{"formula": "orthorhombic K₅GdO₄", "sg": "Pmmn, no. 59", "case": "compare: mixture", "xc": "BEEF-vdW against the same mixture", "formation energy from competing phases (BEEF-vdW) [meV atom⁻¹]": -5}
{"formula": "orthorhombic Mo₂BC", "sg": "Cmcm, no. 63", "case": "compare: mixture", "xc": "BEEF-vdW against the same mixture", "formation energy from competing phases (BEEF-vdW) [meV atom⁻¹]": 50}
{"formula": "trigonal CsRbPtGe", "sg": "P3m1, no. 156", "case": "compare: mixture", "xc": "BEEF-vdW against the same mixture", "formation energy from competing phases (BEEF-vdW) [meV atom⁻¹]": 14}
{"formula": "rhombohedral Pb₂BiTe₄", "sg": "R3̄m, no. 166", "case": "compare: mixture", "xc": "BEEF-vdW against the same mixture", "formation energy from competing phases (BEEF-vdW) [meV atom⁻¹]": 70}
{"formula": "tetragonal Ta₂N₃", "sg": "P4̄m2, no. 115", "case": "compare: mixture", "xc": "BEEF-vdW against the same mixture", "formation energy from competing phases (BEEF-vdW) [meV atom⁻¹]": 45}